First-principles data

## amorphous oxide of Ga and Zn in the atomic ratio 5:1, O atom (bonded to 3 Ga; 2.62 Å from the defect) at interstitial H (charge -1; as a hydroxyl; nearest metals Zn at 2.5 Å, Ga at 2.5 Å, Zn at 2.6 Å, Ga at 2.8 Å and Ga at 3.0 Å)
LAK on r²SCAN geometries results
remark: such values missed their lab check; a learned potential made the glass; metals trap two of the electrons
quadrupole coupling C_Q of ¹⁷O: 4.80 MHz

## amorphous InGaZnO_x (In/Ga/Zn molar ratio 4/1/1), O atom (bonded to 1 In, 1 Ga and 1 Zn at 1.85 to 2.17 Å), defect-free, quenched sample 5
r²SCAN with semicore states results
remark: such values missed their lab check; a learned potential made the glass; the sign means little, as η is near 1
quadrupole coupling C_Q of ¹⁷O: 4.04 MHz

## amorphous oxide of In and Zn in the atomic ratio 5:1, O atom (bonded to 4 In; 3.87 Å from the defect) at an O vacancy holding one H (charge +1; as H on metal; the missing O was bonded to 2 In and 2 Zn; nearest metals Zn at 1.9 Å, In at 2.2 Å, In at 2.3 Å, Zn at 2.7 Å and In at 3.8 Å)
LAK on r²SCAN geometries results
remark: such values missed their lab check; a learned potential made the glass
quadrupole coupling C_Q of ¹⁷O: 2.28 MHz

## amorphous InGaZnO_x (In/Ga/Zn molar ratio 2/3/1), O atom (bonded to 1 In and 2 Ga; 2.79 Å from the defect) at an O vacancy holding two H (charge 0; as two H on metals; the missing O was bonded to 1 In, 2 Ga and 1 Zn; nearest metals Ga at 2.0 Å, Ga at 2.2 Å, In at 2.3 Å, Zn at 2.8 Å and Ga at 3.4 Å)
r²SCAN results
remark: such values missed their lab check; a learned potential made the glass
quadrupole coupling C_Q of ¹⁷O: 6.14 MHz
field-gradient asymmetry η: 0.40

## amorphous InGaZnO_x (In/Ga/Zn molar ratio 1/4/1), O atom (bonded to 1 In and 2 Ga; 3.43 Å from the defect) at an O vacancy with one H 2.6 Å away (charge -1; as H on metal; the missing O was bonded to 1 In and 2 Ga; the metals nearest to the vacant site are Ga at 1.4 Å, In at 1.9 Å, Ga at 2.1 Å, Zn at 3.1 Å and Ga at 3.4 Å)
HSE06 on r²SCAN geometries results
remark: such values missed their lab check; a learned potential made the glass; metals trap two of the electrons, and in HSE06 such forms are almost never as stable as charge +1
quadrupole coupling C_Q of ¹⁷O: 5.53 MHz

## amorphous In-Ga-Zn oxide (In:Ga:Zn = 5:1:3), O atom (bonded to 4 In at 2.11 to 2.28 Å), defect-free, quenched sample 5
r²SCAN with semicore states results
remark: such values missed their lab check; a learned potential made the glass
quadrupole coupling C_Q of ¹⁷O: 1.95 MHz

## amorphous InGaZnO_x (In/Ga/Zn molar ratio 2/1/3), O atom (bonded to 2 In and 2 Zn; 3.48 Å from the defect) at interstitial H (charge -1; as a hydroxyl; nearest metals Zn at 2.4 Å, Zn at 2.5 Å, Ga at 2.5 Å, In at 2.8 Å and Ga at 3.0 Å)
r²SCAN results
remark: such values missed their lab check; a learned potential made the glass; metals trap two of the electrons, and in HSE06 such forms are almost never as stable as charge +1; includes a lasting rearrangement of the glass
quadrupole coupling C_Q of ¹⁷O: -3.87 MHz
field-gradient asymmetry η: 0.08

## amorphous oxide of Ga and Zn in the atomic ratio 1:5, O atom (bonded to 4 Zn; 3.26 Å from the defect) at an O vacancy holding one H (charge +1; as H on metal; the missing O was bonded to 5 Zn; nearest metals Zn at 1.9 Å, Zn at 2.3 Å, Zn at 2.3 Å, Zn at 2.4 Å and Zn at 2.7 Å)
r²SCAN results
remark: such values missed their lab check; a learned potential made the glass
quadrupole coupling C_Q of ¹⁷O: 3.53 MHz
field-gradient asymmetry η: 0.13

## amorphous InGaZnO_x (In/Ga/Zn molar ratio 10/1/1), O atom (bonded to 4 In at 2.10 to 2.29 Å), defect-free, quenched sample 7
r²SCAN with semicore states results
remark: such values missed their lab check; a learned potential made the glass
quadrupole coupling C_Q of ¹⁷O: 1.61 MHz

## amorphous InGaZnO4 generated with a cooling rate of 3 K/ps, O atom (bonded to 2 In and 1 Ga; 3.26 Å from the defect) at interstitial H (charge -1; as H on metal; nearest metals In at 1.8 Å, Zn at 2.5 Å, Ga at 2.9 Å, In at 3.1 Å and Ga at 3.1 Å)
HSE06 on r²SCAN geometries results
remark: such values missed their lab check; a learned potential made the glass; usually not the lowest form at this charge; includes a lasting rearrangement of the glass
quadrupole coupling C_Q of ¹⁷O: 5.24 MHz

## amorphous oxide of In and Ga in the atomic ratio 1:2, O atom (bonded to 1 In and 2 Ga; 2.96 Å from the defect) at an O vacancy holding two H (charge +2; as one H on metal and a hydroxyl; the missing O was bonded to 2 In and 1 Ga; nearest metals Ga at 1.9 Å, In at 2.7 Å, Ga at 3.0 Å, Ga at 3.2 Å and In at 3.4 Å)
LAK on r²SCAN geometries results
remark: such values missed their lab check; a learned potential made the glass
quadrupole coupling C_Q of ¹⁷O: 5.30 MHz

## amorphous oxide of In and Zn in the atomic ratio 1:1, O atom (bonded to 4 In; 3.36 Å from the defect) at an O vacancy holding two H (charge +2; as one H on metal and a hydroxyl; the missing O was bonded to 2 In and 2 Zn; nearest metals Zn at 1.9 Å, In at 2.1 Å, Zn at 2.6 Å, In at 3.0 Å and In at 3.6 Å)
HSE06 on r²SCAN geometries results
remark: such values missed their lab check; a learned potential made the glass
quadrupole coupling C_Q of ¹⁷O: -2.57 MHz

## amorphous oxide of In and Zn in the atomic ratio 1:3, O atom (bonded to 1 In and 3 Zn; 2.02 Å from the defect) at interstitial H (charge +1; as a hydroxyl; nearest metals Zn at 2.2 Å, Zn at 2.3 Å, Zn at 2.5 Å, Zn at 2.7 Å and Zn at 2.7 Å)
LAK on r²SCAN geometries results
remark: such values missed their lab check; a learned potential made the glass
quadrupole coupling C_Q of ¹⁷O: -2.00 MHz

## amorphous form of In2O3, O atom (bonded to 3 In; 2.71 Å from the defect) at an O vacancy holding one H (charge -1; as H on metal; the missing O was bonded to 4 In; nearest metals In at 1.9 Å, In at 2.2 Å, In at 2.4 Å, In at 2.4 Å and In at 3.4 Å)
HSE06 on r²SCAN geometries results
remark: such values missed their lab check; a learned potential made the glass; it may ionize in a larger cell; metals trap two of the electrons, and in HSE06 such forms are almost never as stable as charge +1; includes a lasting rearrangement of the glass
quadrupole coupling C_Q of ¹⁷O: 5.18 MHz

## amorphous InGaZnO_x (In/Ga/Zn molar ratio 1/2/1), O atom (bonded to 1 In and 2 Ga; 3.88 Å from the defect) at an O vacancy holding two H (charge 0; as two H on metals; the missing O was bonded to 1 In, 1 Ga and 1 Zn; nearest metals Zn at 1.8 Å, Ga at 2.1 Å, In at 2.6 Å, Ga at 3.1 Å and Ga at 3.2 Å)
r²SCAN results
remark: such values missed their lab check; a learned potential made the glass
quadrupole coupling C_Q of ¹⁷O: 5.39 MHz
field-gradient asymmetry η: 0.48

## amorphous InGaZnO_x (In/Ga/Zn molar ratio 1/1/2), O atom (bonded to 1 In, 2 Ga and 1 Zn; to 2 Ga and 1 Zn without the defect; 2.40 Å from the defect) at interstitial H (charge -1; as H on metal; nearest metals Ga at 1.7 Å, Zn at 1.8 Å, Zn at 2.3 Å, Ga at 2.4 Å and Ga at 3.5 Å)
r²SCAN results
remark: such values missed their lab check; a learned potential made the glass; usually not the lowest form at this charge
quadrupole coupling C_Q of ¹⁷O: 1.92 MHz
field-gradient asymmetry η: 0.81

## amorphous In-Ga oxide (In:Ga = 1:1), O atom (bonded to 4 In; 2.94 Å from the defect) at an O vacancy holding one H (charge -1; as H on metal; the missing O was bonded to 2 In and 1 Ga; nearest metals Ga at 1.9 Å, In at 2.3 Å, In at 2.5 Å, In at 3.6 Å and Ga at 3.7 Å)
r²SCAN results
remark: such values missed their lab check; a learned potential made the glass; it may ionize in a larger cell; metals trap two of the electrons, and in HSE06 such forms are almost never as stable as charge +1; the sign means little, as η is near 1
quadrupole coupling C_Q of ¹⁷O: -1.73 MHz
field-gradient asymmetry η: 0.90

## amorphous In-Ga-Zn oxide (In:Ga:Zn = 3:1:2), O atom (bonded to 1 In and 2 Ga; 3.02 Å from the defect) at interstitial H (charge +1; as a hydroxyl; nearest metals Zn at 2.3 Å, Zn at 2.5 Å, Zn at 2.8 Å, Ga at 3.1 Å and Zn at 3.1 Å)
LAK on r²SCAN geometries results
remark: such values missed their lab check; a learned potential made the glass
quadrupole coupling C_Q of ¹⁷O: 4.92 MHz

## amorphous oxide of In and Ga in the atomic ratio 1:5, O atom (bonded to 3 Ga at 1.83 to 1.91 Å) (the higher in coupling of 2 such), defect-free, quenched sample 7
LAK on r²SCAN geometries results
remark: such values missed their lab check; a learned potential made the glass
quadrupole coupling C_Q of ¹⁷O: 4.88 MHz

## amorphous form of Ga2O3, O atom (bonded to 3 Ga; 2.55 Å from the defect) at interstitial H (charge +1; as a hydroxyl; nearest metals Ga at 2.5 Å, Ga at 2.5 Å, Ga at 2.6 Å, Ga at 2.8 Å and Ga at 2.8 Å)
LAK on r²SCAN geometries results
remark: such values missed their lab check; a learned potential made the glass
quadrupole coupling C_Q of ¹⁷O: 4.73 MHz

## amorphous oxide of Ga and Zn in the atomic ratio 1:1, O atom (bonded to 1 Ga and 3 Zn; 3.70 Å from the defect) at interstitial H (charge +1; as a hydroxyl; nearest metals Ga at 2.3 Å, Zn at 2.4 Å, Zn at 2.5 Å, Ga at 2.7 Å and Ga at 2.8 Å)
LAK on r²SCAN geometries results
remark: such values missed their lab check; a learned potential made the glass
quadrupole coupling C_Q of ¹⁷O: 1.08 MHz

## amorphous oxide of Ga and Zn in the atomic ratio 2:1, O atom (of a hydroxyl; neighbours Ga at 1.89 Å (which has 4 O), Zn at 2.09 Å (4 O), Zn at 2.45 Å (5 O); H at 0.990 Å; 0.99 Å from the defect) at interstitial H (charge -1; as a hydroxyl; nearest metals Ga at 2.2 Å, Ga at 2.2 Å, Zn at 2.4 Å, Ga at 2.9 Å and Ga at 3.1 Å)
HSE06 on r²SCAN geometries results
remark: such values missed their lab check; a learned potential made the glass; metals trap two of the electrons; the sign means little, as η is near 1
quadrupole coupling C_Q of ¹⁷O: 4.16 MHz
field-gradient asymmetry η: 0.94

## amorphous InGaZnO_x (In/Ga/Zn molar ratio 3/1/1), O atom (bonded to 1 In and 2 Ga; 3.77 Å from the defect) at interstitial H (charge -1; as a hydroxyl; nearest metals Ga at 2.5 Å, In at 2.6 Å, In at 2.7 Å, Zn at 2.8 Å and In at 2.8 Å)
LAK on r²SCAN geometries results
remark: such values missed their lab check; a learned potential made the glass; it may ionize in a larger cell; metals trap two of the electrons, and in HSE06 such forms are almost never as stable as charge +1
quadrupole coupling C_Q of ¹⁷O: 3.65 MHz

## amorphous In-Ga-Zn oxide (In:Ga:Zn = 1:3:6), O atom (bonded to 1 In, 1 Ga and 1 Zn; 3.16 Å from the defect) at an O vacancy (charge 0; the missing O was bonded to 4 Zn; nearest metals Zn at 1.6 Å, Zn at 1.8 Å, Zn at 1.9 Å, Zn at 2.6 Å and Ga at 3.5 Å)
LAK on r²SCAN geometries results
remark: such values missed their lab check; a learned potential made the glass
quadrupole coupling C_Q of ¹⁷O: 5.05 MHz

## amorphous oxide of In and Zn in the atomic ratio 2:1, O atom (neighbours In at 2.01 Å (which has 5 O), In at 2.08 Å (5 O), In at 2.13 Å (6 O); 3.47 Å from the defect) at an O vacancy holding one H (charge +1; as H on metal; the missing O was bonded to 2 In and 1 Zn; nearest metals Zn at 1.8 Å, In at 2.1 Å, In at 2.6 Å, In at 3.7 Å and Zn at 3.8 Å)
r²SCAN results
remark: such values missed their lab check; a learned potential made the glass; includes a lasting rearrangement of the glass
quadrupole coupling C_Q of ¹⁷O: 4.84 MHz
field-gradient asymmetry η: 0.85

## amorphous InGaZnO_x (In/Ga/Zn molar ratio 3/2/1), O atom (bonded to 3 In and 1 Zn; 3.93 Å from the defect) at an O vacancy with one H 2.3 Å away (charge -1; as H on metal; the missing O was bonded to 2 In and 2 Ga; the metals nearest to the vacant site are In at 1.8 Å, Ga at 2.2 Å, In at 2.4 Å, Ga at 2.4 Å and In at 2.8 Å)
r²SCAN results
remark: such values missed their lab check; a learned potential made the glass; metals trap two of the electrons, and in HSE06 such forms are almost never as stable as charge +1
quadrupole coupling C_Q of ¹⁷O: 1.50 MHz
field-gradient asymmetry η: 0.52

## amorphous oxide of In and Zn in the atomic ratio 1:2, O atom (bonded to 2 In and 2 Zn at 2.01 to 2.34 Å), defect-free, quenched sample 5
LAK on r²SCAN geometries results
remark: such values missed their lab check; a learned potential made the glass
quadrupole coupling C_Q of ¹⁷O: -3.52 MHz

## amorphous oxide of Ga and Zn in the atomic ratio 1:2, O atom (bonded to 1 Ga and 4 Zn; to 1 Ga and 3 Zn without the defect; 3.38 Å from the defect) at interstitial H (charge +1; as a hydroxyl; nearest metals Ga at 2.5 Å, Zn at 2.5 Å, Zn at 2.8 Å, Ga at 3.0 Å and Zn at 3.3 Å)
r²SCAN results
remark: such values missed their lab check; a learned potential made the glass; includes a lasting rearrangement of the glass
quadrupole coupling C_Q of ¹⁷O: -1.32 MHz
field-gradient asymmetry η: 0.87

## amorphous oxide of In and Ga in the atomic ratio 3:1, O atom (bonded to 2 In and 1 Ga; 2.89 Å from the defect) at interstitial H (charge +1; as a hydroxyl; nearest metals Ga at 2.4 Å, In at 2.6 Å, In at 2.7 Å, In at 2.9 Å and In at 3.1 Å)
r²SCAN results
remark: such values missed their lab check; a learned potential made the glass
quadrupole coupling C_Q of ¹⁷O: 6.29 MHz
field-gradient asymmetry η: 0.42

## amorphous InGaZnO_x (In/Ga/Zn molar ratio 1/1/4), O atom (bonded to 2 In and 2 Zn at 2.00 to 2.37 Å), defect-free, quenched sample 6
r²SCAN with semicore states results
remark: such values missed their lab check; a learned potential made the glass
quadrupole coupling C_Q of ¹⁷O: 2.77 MHz